Computed values

Crystal	Space group	Functional	Result	observed
ZnN6	C2	HSE06 hybrid DFT	lattice parameter along the a axis 11.17 Å; b-axis lattice constant 5.778 Å; ρ_calc 2.355 g/cm3; mean nearest-neighbour (NN) spacing 1.275 Å; interaxial angle β in the conventional cell 116.2 °	-
rock-salt indium arsenide	Fm-3m	r2SCAN meta-GGA	lattice parameter along the a axis 5.685 Å; ρ_calc 6.859 g/cm3; mean nearest-neighbour (NN) spacing 2.843 Å; average nearest-neighbor distance around As (CN = 6) 2.843 Å	InAs (F-43m): density 5.66 g/cm³ (300 K)